Simulation summary

| crystal | symmetry | case | theory | remark | result | experimental value |
|---|---|---|---|---|---|---|
| VFe6Ga | P4/mmm | substitutional Cd impurity at the Ga site (Cd_Ga), 1 out of 4 | r2SCAN | doubtful | density of states within about 0.4 eV of the Fermi energy 0.588 states/eV per atom; spin polarization P close to the Fermi level -26.19 %; net spin magnetic moment per cell 52.85 Bohr magnetons; max. atomic spin moment m_s 2.753 Bohr magnetons | - |
| TiRh2 | Pnma | - | r2SCAN | - | density of states within about 0.4 eV of the Fermi energy 0.561 states/eV per atom | - |
| Ba2Se3 | I4_1md | (110) face, 12.8 Å thick layer | HSE06 | - | IP 5.18 eV | - |
| SRO | P6_3/mmc | - | r2SCAN | - | magnetization M 0.23 μ_B/atom | SrRuO3 (orthorhombic): saturation moment per atom 0.28 μB (low temperature) |
| Pb2SSe | I41/amd | (110) surface, 8.5 Å film | optB88-vdW | doubtful: it includes the strain energy of another functional's geometry | surface formation energy 0.50 J m-2 | - |
| Sc3Ru2PdIn3 | P-62m | (10-10) face, 19.8 Å thick layer | HSE06 | - | E_vac − E_F 3.76 eV | - |
| MnBiS2Cl | Pnma | neutral Bi-on-Mn antisite defect (Bi_Mn), 40-atom simulation cell | PBEsol | not the ground state | net spin magnetic moment per cell 34 Bohr magnetons; max. atomic spin moment m_s 4.266 Bohr magnetons | - |
| TiRu5Si4 | P4/mmm | (110) face, 8.3 Å thick layer | r2SCAN | - | surface formation energy 1.85 J m-2 | - |
| NiAgCu4Al2 | R3m | - | r2SCAN | - | length of lattice vector a 4.143 Å; c-axis length 20.40 Å | - |
| La3IrAu | Cmcm | (100) face, 8.3 Å thick layer | PBEsol | - | density of states within about 0.2 eV of the Fermi energy 1.024 states/eV per atom | - |
| silver tetracyanoborate | P-43m | substitutional Te impurity at the B site (Te_B), 1 out of 4 | HSE06 | - | calculated largest energy gap near the Fermi level 2.200 eV; calculated occupied-unoccupied gap 1.695 eV; net spin magnetic moment per cell 1 Bohr magnetons; max. atomic spin moment m_s 0.215 Bohr magnetons | - |
| LaZn2As2 | P-3m1 | - | r2SCAN+rVV10 | - | density of states within about 0.2 eV of the Fermi energy 0.359 states/eV per atom | - |